Computed values

Me2NNH2 adsorbed on hydroxylated α-Al2O3(0001), with 15.3 bridging OH per nm², associative (non-dissociative) adsorption at 0.73 nm⁻² / r2SCAN+rVV10 / net QTAIM charge of the adsorbate: 0.05 e / adsorption-induced change in vacuum level, ΔE_vac: -0.37 eV
gadolinium-doped ZrO2 in the polar Pca2_1 phase, Gd on 6.25% of cation sites with compensating V_O on 1.56% of O sites, (001) film, +3% biaxial strain, Zr30Gd2O63 SQS cell, homogeneous polarization switching with polar and spacer layers interchanged / HSE06 on r2SCAN+rVV10 geometries (remark: 4f levels left out) / calculated band gap Eg (at the transition state): 5.08 eV
the reaction Al(iPr-amd)* → Al* + iPr-amd* on Al-terminated θ-CuAl2(001), iPr-amd: N,N'-diisopropylacetamidinate / r2SCAN+rVV10//rev-vdW-DF2 (remark: the same calculation in rev-vdW-DF2 missed its lab check; no saddle, as the path falls straight to the products) / barrier along the proposed path, relative to the adsorbed reactant: 0.57 eV
tantalum disilicide (P6_222), atomic site-swapping disorder, LRO parameter 0.76, ordered = 1, random = 0 / DFT-PBEsol / typical Ta–Ta NN distance: 2.96 Å / typical nearest-neighbor distance from Ta to Si: 2.59 Å / typical Si–Si NN distance: 2.53 Å
wurtzite cadmium monosulfide, substitutional Y on the Cd site (Y_Cd) / r2SCAN+rVV10 with HSE06 band edges (remark: this method missed its lab check) / highest stable charge state: 1 e / minimum stable charge state: 0.00 e
m-Hf0.5Zr0.5O2 (-111) slab in vacuum (P21/c, 6 cation layers), Hf and Zr in alternate planes, bare, doped with 1 La for Hf and 1 interstitial H per 44 Å² cell, dopants in the second cation layer / one-shot HSE06 on r2SCAN+rVV10 orbitals and geometries (remark: the same calculation in r2SCAN+rVV10 missed its lab check) / relative energy of La at this site vs. the film center (negative if more stable here): -0.041 eV per La
TiP-type HfAs (P63/mmc), r2SCAN structure / r2SCAN with spin–orbit coupling + Boltzmann transport with a constant relaxation time (remark: the same calculation in r2SCAN missed its lab check on Hall coefficients for a constant mean free path) / ordinary Hall coefficient R0 at 295 K in a weak field parallel to a (negative for electron-like carriers): -19.0 ×10⁻¹⁰ m³/C / 295 K low-field ordinary Hall coefficient (B along c, electrons negative, holes positive): -3.80 ×10⁻¹⁰ m³/C / ordinary ⟨RH⟩ (295 K, B → 0, orientation average): -13.9 ×10⁻¹⁰ m³/C
one F atom replacing one O atom in a-InGaZnO4 at a reduced density of 5.53 g/cm³, average over sites, Fermi energy at the conduction band bottom, with respect to ½F2 and ½O2 / DD-PBE0 (remark: a learned potential made the glass; not checked against measurements) / formation energy of the defect in the +1 charge state: -0.44 eV
Sc single atom + V_Se(top) in free-standing 1H-WSe2 monolayer / rev-vdW-DF2 on r2SCAN+rVV10 geometries (remark: not checked against measurements) / top-to-bottom penetration barrier (Eb) from the as-landed adsorbed state: 4.28 eV / bottom-to-top penetration barrier (Eb) from the as-landed adsorbed state: 1.53 eV
reaction cyclo[C(C(C)(CH))CHCHCCHCH]* → CHCHC(C(C)(CH))CHCHC* on Ru(10-11) / r2SCAN+rVV10//rev-vdW-DF2 (remark: the same calculation in rev-vdW-DF2 missed its lab check) / ETS − EIS, with the adsorbed reactant as initial state: 1.10 eV
4H-carborundum, Fe interstitial (Fe_i), 4H polytype, charge -1, spin 1/2, about C1 symmetry, nucleus: Fe with 4 C at 1.98 to 2.02 Å and 6 Si at 2.19 to 2.27 Å, part of the defect and with the most spin / DFT-HSE06 / atomic spin population (Voronoi partitioning): 1.021 electrons / s-projected spin magnetization within the atom's PAW sphere: 0.005 electrons / net p-electron spin within the atom's projector augmented-wave sphere: 0.018 electrons / d-projected spin magnetization within the atom's PAW sphere: 0.988 electrons
Si3Ge (P-4m2) with B on 12.5% of the Ge sites (1.5×10²¹ cm⁻³), ordered alloy, periodic array of neutral dopants, at the undoped r2SCAN lattice, no spin-orbit coupling / HSE06 on r2SCAN geometries (remark: this method missed its lab check) / calculated band gap change of the undoped host at the same hole concentration in a jellium background: -0.002 eV / optical mass m_opt with the acceptors replaced by host atoms and jellium at the same hole count: 0.374 m₀ / unscreened intraband plasma energy ħω_p of the undoped host cell charged with an equal number of holes in jellium: 2.36 eV
the reaction 8/3 RuAl(s) + RuO4(g) → 4/3 Al2O3(s) + 11/3 Ru(s) / rev-vdW-DF2 (remark: this method missed its lab check, putting depositions too far uphill) / electronic reaction energy ΔEr: -14.75 eV / ΔG at 200 °C with each gas at 1 bar: -13.43 eV / ΔG at 300 °C with each gas at 1 bar: -13.17 eV / ΔG at 400 °C with each gas at 1 bar: -12.92 eV
zirconium disilicide (Cmcm), (021)-oriented surface, outer planes as cut: Si/Zr/Zr/Si at depths of 0.0/0.7/0.9/1.6 Å, axes: 3.7 × 14.8 × 3.7 Å / r2SCAN+rVV10//rev-vdW-DF2 (remark: not checked against measurements) / surface energy per unit area (at mid-range chemical potentials): 2.10 J/m^2
the gas-phase dissociative electron attachment e⁻ + CH2FCH2F → CH2FCH2⁻ (as loosely held pieces) + F, parent molecule: 1,2-difluoroethane / CCSD(T)//ωB97X-D3(BJ) (remark: not checked against measurements) / thermochemical threshold at 0 K: 2.87 eV
reaction CHFI(g) + e⁻ → CFI⁺(g) + H(g) + 2e⁻ / CCSD(T)//ωB97X-D3(BJ) (remark: not checked against measurements) / thermochemical threshold at 0 K: 12.61 eV
indium zinc oxide (amorphous, 5 In per 1 Zn), O atom (bonded to 4 In; 2.75 Å from the defect) at interstitial H (charge -1; as H on metal; nearest metals In at 1.8 Å, In at 2.6 Å, In at 2.7 Å, In at 3.0 Å and In at 3.1 Å) / DFT-r2SCAN (remark: not checked against measurements; a learned potential made the glass; usually not the lowest form at this charge; without the cell's charged background, about 0.2 eV higher per unit of positive charge; with the core hole its sign may differ) / initial-state O 1s binding energy relative to the average for oxygen in the defect-free film: 0.11 eV / ΔEB(O 1s, initial state) with respect to the same site in the defect-free cell: -0.32 eV
amorphous 2:1:2 indium-gallium-zinc oxide, In atom (bonded to 4 O; to 5 O without the defect; 3.97 Å from the defect) at an O vacancy holding one H (charge +1; as H on metal; the missing O was bonded to 1 In, 1 Ga and 2 Zn; nearest metals Zn at 2.0 Å, Zn at 2.0 Å, Ga at 2.2 Å, In at 2.9 Å and Zn at 3.1 Å) / LAK on r2SCAN geometries (remark: such values missed their lab check, which had only other elements; a learned potential made the glass; includes a lasting rearrangement of the glass) / ¹¹⁵In nuclear quadrupole coupling constant (C_Q): -254 MHz
nickel monosilicide (Pnma), MnP structure, setting with c > a > b, under uniaxial compressive stress along [001] / DFT-r2SCAN / transverse strain along [100] at 0.8% compressive strain: -0.1 % / transverse strain along [100] at 2% compressive strain: -0.2 % / transverse strain along [100] at 4% compressive strain: -0.3 % / transverse strain along [100] at 6% compressive strain: -0.2 % / transverse strain along [100] at 8% compressive strain: -0.1 % / transverse strain along [100] at 9% compressive strain: -0.2 %
Cu2O(100) surface bearing 5.6 bridging OH groups per nm², representing the native oxide of copper, tetrakis(dimethylamido)hafnium adsorbed on a full inhibitor layer of aniline (bound by aniline + OH* → C6H6N* + H2O; 4.2 per nm²), less one molecule per cell,, 10 Pa gas pressure, 1.43 nm² cell / transition-state theory on rev-vdW-DF2//r2SCAN+rVV10 (remark: not checked against measurements; with estimated vibrations) / lg θeq for molecular adsorption at 250 °C, with no reactions considered: -8.6
gas-phase reaction MoO2(acac)2 → MoO(acac)2 + O, acac: acetylacetonato / CCSD(T)//PBE0-D3(BJ) (remark: not checked against measurements; a ground state's spin is unsure) / bond dissociation energy at 298 K (as an enthalpy): 529.3 kJ/mol
bare β-Ga2O3(010), ligand transfer O* + SO2Cl2 → O-SO2Cl* + Cl*, which hands Cl to a top Ga atom (originally bonded to 3 O), 1.37 nm² cell / transition-state theory on HSE06-D3(BJ)//r2SCAN+rVV10 (remark: not checked against measurements; the surface is metastable, as it has a lower form) / base-10 logarithm of the forward rate per unoccupied site in s⁻¹, from the gas at 1 Torr, 350 °C: 4.1 / base-10 logarithm of the forward rate constant in s⁻¹ at 150 °C, with the adsorbed state as the initial state: 6.3 / base-10 logarithm of the forward rate constant in s⁻¹ at 250 °C, with the adsorbed state as the initial state: 7.4 / base-10 logarithm of the forward rate constant in s⁻¹ at 350 °C, with the adsorbed state as the initial state: 8.1
m-HfO2 (-111) slab in vacuum (P21/c, 6 cation layers), bare, doped with 1 Nb for Hf and 1 N for O per 44 Å² cell, dopants in the second cation layer / r2SCAN+rVV10 (remark: not checked against measurements; the k-mesh can miss a band edge) / ionization energy of the surface near the dopants: 6.87 eV / ionisation potential of the surface furthest from the dopants: 6.72 eV / electron affinity Eea of the film face nearer the dopant atoms: 3.58 eV / χ (surface far from the dopants): 3.43 eV / calculated band gap Eg (counting any surface states): 3.29 eV
RuCp2 adsorbed on hydroxylated anatase TiO2(001), with 4.7 terminal OH per nm², associative (non-dissociative) adsorption at 0.78 nm⁻² / rev-vdW-DF2//r2SCAN+rVV10 (remark: not checked against measurements; the real surface's reconstruction is left out) / energy of adsorption, negative when adsorption is favorable: -0.67 eV
the hcp Ru(0001) / CsCl-type NiAl(110) junction, listed from the bottom up, matched at 13:7 surface cells, strained by up to 1.1%, close-packed rows parallel / DFT-r2SCAN (remark: an idealized interface) / interplanar distance across the Ru/NiAl interface (Ru lower, NiAl upper): 2.19 Å / shortest interfacial Ru–Al bond length, lower Ru to upper NiAl: 2.53 Å / shortest interfacial Ru–Ni bond length, lower Ru to upper NiAl: 2.55 Å
gaseous FeBr(CO)3, name: bromotricarbonyliron / ωB97M-V without VV10//ωB97X-D3(BJ) (remark: not checked against measurements; a ground state's spin is unsure) / static electronic polarizability (αxx + αyy + αzz)/3: 14.5 Å³
stack of α-In2Se3-type In2S3 (fourfold side down), α-In2Se3-type In2S3 (fourfold side down) and α-In2Se3-type In2S3 (fourfold side up) (bottom to top) in AbBcA BaAcB AcBbA stacking, stacking order: bottom → top, anions: uppercase / DFT (LDA) (remark: not checked against measurements; rough, as the gap is nearly or fully closed; the LDA lacks long-range dispersion) / interlayer binding energy per interface: 10.30 meV/Å^2
magnesium-doped ZrO2 in the polar Pca2_1 phase, Mg on 3.12% of cation sites with compensating V_O on 1.56% of O sites, (001) film, +1% epitaxial strain, one Zr31MgO63 SQS supercell / r2SCAN+rVV10 (remark: not checked against measurements) / one third of the trace of the static dielectric tensor at fixed strain: 25.9 / static relative permittivity εr along the film normal at constant strain: 28.1 / mean electronic dielectric constant: 4.97 / low-frequency dielectric constant along [100], the long axis, at constant strain: 21.6 / static dielectric tensor component ε22 at constant strain: 28.0 / static relative permittivity εr along the polar c-axis at constant strain: 28.1
CHNCHO(ads) on Cu(111) / optB88-vdW//rev-vdW-DF2 (remark: the same calculation in rev-vdW-DF2 missed its lab check) / formation energy referenced to gas-phase CH4, NH3, H2O and H2: 4.24 eV
gaseous P2H4, name: diphosphane / CCSD(T)//ωB97X-D3(BJ) / vertical ionisation energy (VIE): 9.78 eV
gas-phase ion-pair dissociation e⁻ + Ge(O)H → GeH⁺ + O⁻ + e⁻ / PBE0-D3(BJ)//ωB97X-D3(BJ) (remark: not checked against measurements) / thermochemical threshold at 0 K: 10.94 eV
the gas-phase reaction BH2Et → BH2 + Et / PBE0-D3(BJ) (remark: not checked against measurements) / bond dissociation energy at 298 K (as an enthalpy): 417.3 kJ/mol / molar reaction entropy Δ_rS_m at 298 K and 1 bar: 168 J/(mol K)